Calculated properties

We ran HSE on Be on Al's site next to Y on Al's site in wurtzite AlN in P63mc (charge 0, spin 1/2, about C1 symmetry, nucleus: Al with 4 N at 1.84 to 1.94 Å, 1.94 Å from the atom with the most spin) (remark: the isotropic part lacks core polarization) and found that its smallest-magnitude principal value of the ²⁷Al hyperfine tensor is -17.8 MHz, its intermediate-magnitude principal value of the ²⁷Al hyperfine tensor is -19.7 MHz and its aluminum-27 A-tensor principal value with the largest magnitude is -20.3 MHz. When a single W adatom on Mo(110) with Ag in a quarter of its top layer is calculated with GGA-PBEsol (remark: not checked against measurements; the adatom is metastable, as it's lower once it enters or rearranges the surface; the added element's arrangement is assumed), the adatom migration barrier for hopping in the most favorable direction is 1.704 eV and the energy barrier for the exchange mechanism with a surface atom is 1.791 eV. We ran r2SCAN+rVV10 on the reaction ZrCl4 → ZrCl3* + Cl* (dissociative adsorption) on bare anatase TiO2(101) (1.16 nm² cell) and found that its product bond length r(Zr–O) for the newly formed bond is 1.94 Å and its product bond length r(Cl–Ti) for the newly formed bond is 2.24 Å. When an ordered monolayer of the sulfonic acid C8H18O3S (R-SO3H → RSO3* + ½ H2, R = octyl) on clean TiN(100) surface (4.48 molecules/nm², 2 per cell) is calculated with rev-vdW-DF2 (remark: this kind of calculation missed its lab check), the monolayer thickness (top atom of the uncoated surface to top atom of the molecules, excluding H) is 11.0 Å. We ran RPBE//r2SCAN+rVV10 on the etch step (*Ge)2(*GeCl)SiCl + Cl(g) → (*Ge)(*GeCl)SiCl2 + *Ge• (Cl• breaking the Si-Ge back bond, from the Si side; Ge in place of three of the site's Si neighbours) on Si(100)-(2×1) passivated with one Cl per dimer atom (two per dimer) (periodic surface cell, 1.18 nm² in area) (remark: not checked against measurements; without the halogen atom's spin-orbit coupling) and found that its initial-state adsorption energy E_ads (negative values indicate binding) is -0.10 eV. We ran binary-encounter-Bethe (BEB) theory on G0W0 levels//ωB97X-D3(BJ) on gaseous SiCpCl2 (name: dichloro(cyclopentadienyl)silicon) (remark: this method missed its lab check) and found that its maximum total ionisation cross section by electron impact is 21.9 Å². When the band of the wag of H bonded to Hf and Si (mixed with the bend of SiH bonded to Hf and two O; bend of OH bonded to two Hf; the higher in wavenumber of 2 such; one mode per cell) at the reacting site after the step O-H* + SiH3(NSi2H6) → O-SiH3* + disilazane on hydroxylated m-HfO2(-111) surface (OH coverage: 2.3 nm⁻² terminal, 2.3 nm⁻² bridging) (computational cell 1.3 nm² in area) is calculated with r2SCAN+rVV10 (remark: such values missed their lab check in r2SCAN+rVV10; the product may have lower forms), the harmonic vibrational frequency is 919 cm-1 and the harmonic frequency with H replaced by D is 675 cm-1. We ran r2SCAN ΔSCF on HSE06 geometries on an O atom (bonded to 1 Si at 1.60 Å and 1 Hf at 2.00 Å with an angle of 101°; 2.3 Å from the defect's centre; 1.4 Å into the amorphous SiO2 from the interface) at interstitial H (charge -1; 2.5 Å into the amorphous SiO2 from the interface) in a stack of amorphous Hf0.5Zr0.5O2 on amorphous SiO2 (remark: atoms' shifts narrowly missed their lab check; one small model of the interface; includes this model's interface dipole) and found that its E_B − ⟨E_B⟩ for O 1s (average taken inside the amorphous Hf0.5Zr0.5O2 without the defect) is -0.10 eV. When a single Cr adatom at a B step (with a triangular microfacet) of Ag(111) is calculated with transition-state theory on PBEsol with r2SCAN+rVV10's prefactor (remark: the same calculation in r2SCAN+rVV10 missed its lab check on barriers; the prefactor is assumed, and may be tenfold off), the exchange rate per path for step descent at 25 °C is 3.1e+09 s⁻¹, the exchange rate per path for step descent at 100 °C is 1.1e+10 s⁻¹ and the exchange rate per path for step descent at 250 °C is 4.5e+10 s⁻¹. We ran RPBE on r2SCAN geometries on dissolved Sn in Ni2Si in Pnma (rich limits set by the pure elements or spontaneous vacancies, ignoring other compounds) (remark: the same calculation in r2SCAN missed its lab check; this route is in doubt) and found that its equilibrium activation energy for diffusion by the Ni vacancy mechanism, relative to its most stable site (Ni-rich limit) is 5.07 eV and its activation energy for Ni-vacancy-mediated diffusion at equilibrium under Si-rich conditions, referenced to the most stable site is 1.98 eV. When Mo on Al's site in alpha-Al2O3 in R-3c (net spin 1 μB at charge +2 and 2 μB at charge +1) is calculated with DD-r2SCAN (remark: such values missed their lab check), the relaxation energy in charge state +2, from the equilibrium geometry of charge state +1 is 1.25 eV, the Huang–Rhys factor on the q = +2 potential energy surface, starting from the q = +1 structure is 15, the 1D effective phonon energy ħΩ, charge +2, +2/+1 CCD is 74 meV, the relaxation energy in charge state +1, from the equilibrium geometry of charge state +2 is 1.30 eV, the Huang–Rhys factor on the q = +1 potential energy surface, starting from the q = +2 structure is 17 and the 1D effective phonon energy ħΩ, charge +1, +2/+1 CCD is 70 meV. When a Zn atom (bonded to 4 O at 1.97 to 2.10 Å) in amorphous gallium zinc oxide with an atomic Ga:Zn ratio of 1:2 (defect-free, melt-quenched sample 7) is calculated with LAK on r2SCAN geometries (remark: such values missed their lab check; a learned potential made the glass), the nuclear quadrupole coupling constant C_Q of ⁶⁷Zn is 45.7 MHz.